- ordered Ba0.5Ca0.5MoO4 in I-4: PET-OMAD-S (machine-learned potential) incompressibility 68 GPa
- TaCoCuAl in P4mm: MACE-MPA-0 (machine-learned potential) incompressibility 181 GPa
- In2Al3GaP4As2 in C2: PBEsol incompressibility 75 GPa
- SrZnSn2 in P2_1/m: PET-MAD-S 1.6 (machine-learned potential) incompressibility 43 GPa